Simulation summary

Task: estimate the MACE-MPA-0 (machine-learned potential) result for ordered Sr$_{0.5}$Ca$_{0.5}$ZrN$_2$ (Imma) (remark: doubtful: the cell and its end members may not have kept one structure).
Answer: mixing energy relative to CaZrN$_2$ and SrZrN$_2$ in the Imma structure 58.62 meV per atom